Computed values

Q: What does r2SCAN+SOC give for Mg4La4CdAg3In4 (P-43m)?
A: The formation energy is -0.4 eV per atom.

Q: What does AM05 give for the Cr-Pd compound CrPd2 (Fmmm)?
A: The calculated band gap is 0.0 eV.